Calculated properties

amorphous SiO₂ surface bearing 4.1 OH groups per nm², reaction O-H* + WF6 → O-WF5* + HF at a full inhibitor layer of (dimethylamino)trimethylsilane (bound by SiMe3(NMe2) + H* → SiC3H9* + C2H7N; 2.8 per nm²), less one molecule per cell,, lateral cell area: 1.45 nm² by r²SCAN+rVV10 (remark: not checked against measurements; one patch of a glass that a learned potential made; the slab has a lower form) => transition-state energy relative to the separated reactants 0.56 eV, activation energy from the adsorbed state 0.97 eV, ΔE_TS, inhibited minus uninhibited surface, each at its best site 0.61 eV, reaction energy from the separated reactants to the adsorbed products 0.00 eV, reaction energy to the fully separated products, referenced to the separated reactants 0.14 eV
TiO₂ (anatase), coherently strained (100) film, biaxial ε_∥ = 0%, I41/amd symmetry by DFT (PBEsol) (remark: not checked against measurements) => lowest zone-center optical phonon frequency of the 24-atom cell without LO-TO splitting 69 cm⁻¹, highest Γ-point optical phonon frequency (24-atom cell, without LO-TO splitting) 807 cm⁻¹
elementary step TiI₄* + SiI₃* → TiI₃* + SiI₄* on Si-terminated C54-TiSi₂(111) by r²SCAN+rVV10//rev-vdW-DF2 (remark: this method puts whole depositions too far uphill) => energy change of the surface reaction, each species adsorbed on its own 0.48 eV
polar o-phase (Pca21) Hf₀.₅Zr₀.₅O₂ (111) film with 5 layers of metal ions and vacuum on both sides, each surface takes up 1 O as peroxide per 45 Å² cell, polar direction c, Hf and Zr ordered in alternate layers by r²SCAN+rVV10 (remark: not checked against measurements) => layer-averaged bond length for cation layer 1 (layer 1 at the positive polar face) 2.145 Å, layer-averaged bond length for cation layer 2 (layer 1 at the positive polar face) 2.129 Å, layer-averaged bond length for cation layer 3 (layer 1 at the positive polar face) 2.130 Å, layer-averaged bond length for cation layer 4 (layer 1 at the positive polar face) 2.130 Å, layer-averaged bond length for cation layer 5 (layer 1 at the positive polar face) 2.141 Å
amorphous InGaZnO4 (cooled at 270 K/ps), O atom (bonded to 1 Ga and 2 Zn at 1.83 to 1.92 Å), defect-free, quenched sample 1 by HSE06 on r²SCAN geometries (remark: such values missed their lab check; a learned potential made the glass) => ¹⁷O quadrupolar coupling constant C_Q 4.92 MHz
pristine Ru(0001), reaction Ru(tmm)(CO)3 → Ru(tmm)(CO)2* + CO* (Ru(tmm)(CO)3 = tricarbonyl(trimethylenemethane)ruthenium) at a full inhibitor layer of thiophene (bound by thiophene → C4H4S*; 2.5 per nm²), less one molecule per cell,, lateral cell area: 1.57 nm² by optB88-vdW//r²SCAN+rVV10 (remark: not checked against measurements; from a constrained structure, not a true saddle; the inhibitors move aside, over an unknown barrier; the top may be a constrained point on the way into the layer) => transition-state energy relative to the separated reactants -0.25 eV, ΔE_TS, inhibited minus uninhibited surface, each at its best site 2.90 eV
c-BN, C_B, ground-state structure at each charge state q by DD-r²SCAN (remark: not checked against measurements) => lowest eigenvalue of the elastic dipole tensor in charge state -1, with the Fermi level at the VBM (positive for lattice expansion) -0.5 eV, elastic dipole tensor, middle principal component, q = -1, E_F at VBM, positive if the defect expands the lattice 7.0 eV, P_1 in the -1 charge state for E_F = E_v (elastic dipole principal values ordered P_1 ≥ P_2 ≥ P_3, positive for dilatation of the crystal) 20.7 eV
amorphous Al2O3 with 7.2 OH per nm², reaction O-H* + Ru(dmbd)(CO)3 → O-Ru(CO)3(dmbd·H)* (Ru(dmbd)(CO)3 = tricarbonyl(2,3-dimethylbutadiene)ruthenium), 1.11 nm² cell, gas at 10 Pa by transition-state theory on rev-vdW-DF2//r²SCAN+rVV10 (remark: this method missed its lab check on sticking probabilities; a lower path may exist; one patch of a glass that a learned potential made; the product can fall back, so it assumes a further step that takes 1 s; the slab has a lower form; with estimated vibrations) => log10 of the net rate per site in s⁻¹ at 150 °C, for this reaction in the absence of competing ones -12.8, log10 of the net rate per site in s⁻¹ at 250 °C, for this reaction in the absence of competing ones -13.2, log10 of the net rate per site in s⁻¹ at 350 °C, for this reaction in the absence of competing ones -13.4, log10 of the net rate per site in s⁻¹ at 450 °C, for this reaction in the absence of competing ones -13.6
Ti3Rh2In3 (space group P-62m), r2SCAN structure by HSE06 + Boltzmann transport with a constant mean free path (remark: the same calculation in r2SCAN missed its lab check; so anisotropic that a polycrystal's value can lie far from the mean) => Hall carrier density at 295 K from the absolute value of the average Hall coefficient 0.746 ×10²² cm⁻³, 295 K Hall mobility per nm of MFP 2.30 cm² V⁻¹ s⁻¹
C (space group P6₃/mmc, no. 194), graphite-like structure, [21̄1̄0] tensile loading, zero lateral and shear stresses by r²SCAN+rVV10 => separation of the neighboring carbon atoms pulled apart most under tensile loading to 0% strain 1.417 Å, separation of the neighboring carbon atoms pulled apart most under tensile loading to 1% strain 1.427 Å, separation of the neighboring carbon atoms pulled apart most under tensile loading to 2.5% strain 1.440 Å, separation of the neighboring carbon atoms pulled apart most under tensile loading to 5% strain 1.463 Å, separation of the neighboring carbon atoms pulled apart most under tensile loading to 7.5% strain 1.489 Å, separation of the neighboring carbon atoms pulled apart most under tensile loading to 10% strain 1.515 Å
amorphous Si3N4 with 4.3 NH2 and 4.3 NH per nm², surface Si atom (bonded to 3 N, and to F of the adsorbate; 1.8 Å below the adsorbate-free surface's top heavy atom; Si-N 1.73 to 1.76 Å, Si-adsorbate F 1.61 Å) beside reacted F2 (split into 2 × F (on Si)), coverage 0.86 per nm² by HSE06 ΔSCF on r²SCAN+rVV10 geometries (remark: its lab check passed, but had no case like this; one small patch, and a learned potential made the glass; the surface is metastable, as it has a lower form; other products may be lower) => E_B(Si 2p3/2) (adsorbate-free surface E_vac = 0, calibrated to one experimental line) 105.96 eV, silicon 2p3/2 core-electron binding energy shift (ΔCEBE) from the same level in the substrate 0.69 eV
CuAu-I ordered InGaAs2 (space group P-4m2), C migration by the interstitial mechanism, an ordered alloy, path: the lowest for long-range travel within one plane, charge +2 by HSE06 hybrid DFT (remark: not checked against measurements) => diffusion energy barrier 1.05 eV
splitting of a free TaF₃(NH₂) molecule into neutral TaF₂(NH₂) and F fragments by ωB97M-V//ωB97X-D3(BJ) (remark: not checked against measurements) => dissociation energy at 0 K 5.73 eV
gaseous MnMe, name: methylmanganese by PBE0-D3(BJ)//ωB97X-D3(BJ) (remark: not checked against measurements; a ground state's spin is unsure) => AIE 6.56 eV, EA_v 0.72 eV, adiabatic electron affinity 0.74 eV
dissociation of adsorbed AlI into adsorbed Al and adsorbed I on Al/Rh-terminated RhAl(110) by harmonic transition-state theory on RPBE//rev-vdW-DF2 => base-10 logarithm of the forward reaction rate constant in s⁻¹ at 200 °C 4.8, base-10 logarithm of the forward reaction rate constant in s⁻¹ at 300 °C 6.1, base-10 logarithm of the forward reaction rate constant in s⁻¹ at 400 °C 7.0, log10 of the reverse rate constant in s⁻¹ at 300 °C, per site at unit coverages 9.8, log10 of the reactive sticking coefficient at 300 °C 0.0
SiCl₂F adsorbed on Si-terminated MnP-type RhSi(011) (axes b < a < c) by optB88-vdW//rev-vdW-DF2 (remark: the same calculation in rev-vdW-DF2 missed its lab check; some starts fell apart, so it may be short-lived) => formation energy relative to HF(g), SiH₄(g), HCl(g) and H₂(g) -4.13 eV
reaction [Sb(H₃SiO₄)(OH)₂(H₂O)](aq) ⇌ [Sb(H₂SiO₄)(OH)₂(H₂O)]⁻(aq) + H⁺(aq), ligand, in any protonation state: silicate by PBE0-D3(BJ)/SMD//B3LYP-D4 with no outer waters and a literature proton hydration energy (remark: the same calculation in ωB97M-V/SMD missed its lab check; the method's mean absolute error on like measurements is 4.1 log units) => negative base-10 logarithm of the acid dissociation constant at 25 °C 12.9
electron-attachment-induced fragmentation of vapor-phase GeCl₃Br into GeCl₃⁻ and neutral Br by CCSD(T)//ωB97X-D3(BJ) (remark: not checked against measurements) => thermodynamic threshold energy at 0 K -0.62 eV
gaseous CuH2, name: copper dihydride by ωB97X-D3(BJ) => harmonic vibrational wavenumber (mode 1 of 3, in increasing order) 638 cm⁻¹, harmonic vibrational wavenumber (mode 2 of 3, in increasing order) 1694 cm⁻¹, harmonic vibrational wavenumber (mode 3 of 3, in increasing order) 1821 cm⁻¹
polar orthorhombic (Pca21) ZrO2 with Ni on 3.12% of the cation sites and compensating vacancies on 1.56% of the O sites, stress-free, one quasi-random Zr31NiO63 cell, uniform polarization reversal through the tetragonal structure by r²SCAN+rVV10 (remark: not checked against measurements; probably an upper bound) => ferroelectric switching barrier 37.8 meV per formula unit
Ta(CH₃NCH₂)(N(CH₃)₂) adsorbed on Si-terminated TaSi₂(101̄2) by rev-vdW-DF2 => closest Ta(ads)–Si(surf) contact 2.55 Å, shortest bond from adsorbate Ta to surface Ta 3.08 Å, closest C(ads)–Si(surf) contact 1.92 Å, closest N(ads)–Ta(surf) contact 2.25 Å, largest Ta-N bond length inside the adsorbate 2.20 Å, largest C-N bond length inside the adsorbate 1.48 Å
dissociation of adsorbed Ta(NH₂)F₃ to adsorbed TaF₃ and NH₂ on N-terminated ε-TaN(101̄1) by r²SCAN+rVV10//rev-vdW-DF2 (remark: the same calculation in rev-vdW-DF2 missed its lab check) => intrinsic activation energy of the surface step, from the adsorbed reactant 0.75 eV
lithium in place of an tungsten atom in amorphous W₂N, mean of the per-site values by r2SCAN meta-GGA (remark: not checked against measurements; a learned potential made the glass; some hops differ from the host atom's; sites were chosen for an easy hop of the host's atom) => defect-pair binding energy with a neighbouring V_W (positive: attractive, negative: repulsive) 0.12 eV, vacancy-assisted diffusion activation energy measured from the W self-diffusion value (difference of migration barriers, less the binding to the vacancy) -1.71 eV
EtSH adsorbed on fluorinated monoclinic HfO2(-111), with 18.3 F per nm², molecular adsorption, coverage 0.76 nm⁻² by HSE06-D3//r²SCAN+rVV10 (remark: not checked against measurements; the surface is metastable, as it has a lower form; a bond of the surface opens) => adsorption energy (negative if bound) -1.03 eV
reactant complex of the gas-phase oxidative addition Ru(PhEt) + HI → RuH(PhEt)I, triplet; PhEt: ethylbenzene by PBE0-D3(BJ)//ωB97X-D3(BJ) (ωB97X-V for some structures) (remark: not checked against measurements) => relative enthalpy at 298 K (vs. separated reactants) -81.3 kJ mol⁻¹
PdBi (space group P6₃/mmc, no. 194), r2SCAN-relaxed structure by HSE06 + Boltzmann transport with a constant mean free path (remark: the same calculation in r2SCAN missed its lab check) => Hall carrier density at 295 K from the absolute value of the average Hall coefficient 4.59 ×10²² cm⁻³, 295 K Hall mobility per nm of MFP 1.31 cm² V⁻¹ s⁻¹
Mo(110) surface with a 1/2 ML (2×1) oxygen overlayer in threefold sites, C atom (in C8H10O2Ru; bonded to O and Ru, and to 3 Mo of the surface) of reacted tricarbonyl(2,3-dimethylbutadiene)ruthenium (split into C8H10O2Ru (on Mo and O) and CO (on Mo)), θ = 0.89 nm⁻² by r²SCAN ΔSCF on r²SCAN+rVV10 geometries (remark: not checked against measurements; other products may be lower) => chemical shift ΔE_b of the C 1s photoelectron line, aligned to vacuum by adding the pre-adsorption work function and referred to C attached to O and Ru in gas-phase Ru(dmbd)(CO)₃ -2.94 eV, initial-state part of the C 1s shift (relative to C bonded to O and Ru in gaseous Ru(dmbd)(CO)3, after adding the adsorbate-free surface's work function) 0.68 eV, final-state (screening) part of the C 1s shift (relative to C bonded to O and Ru in gaseous Ru(dmbd)(CO)3, after adding the adsorbate-free surface's work function) -3.62 eV
wurtzite GaN (space group P6₃mc, no. 186), F_N, charge +1, spin 1/2, about Cs symmetry, nucleus: N with 4 Ga at 1.90 to 1.98 Å, 3.29 Å from the atom with the most spin by HSE06 hybrid DFT (remark: this charge is never the stable one) => isotropic ¹⁴N hfcc 5.28 MHz, nitrogen-14 anisotropic hyperfine parameter (A∥ − a)/2 0.62 MHz, ¹⁴N quadrupole coupling constant e²qQ/h 0.46 MHz, quadrupolar asymmetry parameter η_Q 0.78, net spin within the atom's Voronoi cell 0.015 electrons, spin-up minus spin-down s occupation in the atom's PAW sphere 0.002 electrons
gas-phase dissociative ionization e⁻ + SiEtCl → SiEt + Cl⁺ + 2 e⁻ by r²SCAN-D4//ωB97X-D3(BJ) (remark: not checked against measurements) => thermodynamic threshold energy at 0 K 17.54 eV
M-phase (P21/c) ZrO₂ (001) film with 6 layers of metal ions and vacuum on both sides, 1 O replaced by 2 Cl apiece on each surface per 27 Å² cell by r²SCAN+rVV10 (remark: not checked against measurements) => interlayer separation Δz between cation planes 1 and 2 (plane 1 at the surface, two-face average) 2.396 Å, interlayer separation Δz between cation planes 2 and 3 (plane 1 at the surface, two-face average) 2.532 Å, interlayer separation Δz between cation planes 3 and 4 (plane 1 at the surface, two-face average) 2.556 Å
dissociative ionization of gas-phase TeO₂Br by electron impact to give TeO₂⁺ + Br + 2e⁻ by ωB97M-V//ωB97X-D3(BJ) (remark: not checked against measurements) => thermodynamic threshold energy at 0 K 11.38 eV
the gas-phase reaction Al(CH3)3 + Si(NH2)4 → Al(CH3)2(NH2) + Si(CH3)(NH2)3, second reactant: a molecular model of an amino group; surface modeled: silicon nitride by CCSD(T)//ωB97X-D3(BJ) (remark: not checked against measurements) => ΔH_rxn at 298 K -31.0 kJ mol⁻¹